[GGA-PBEsol] yttrium rhodium silicide Y₂RhSi₂ in C2/m, No. 12, (010) facet, 4.2-Å-thick slab: work function = 3.42 eV